Calculated properties

Nb (niobium) (Im-3m), point defect Zn_Nb by DFT (PBEsol) (remark: this method makes the host too soft in shear; this method missed its lab check) => slope of the formation energy with tensile biaxial strain in the (110) plane 20 meV/%, slope of the formation energy with tensile strain under uniaxial stress along [100] 12 meV/%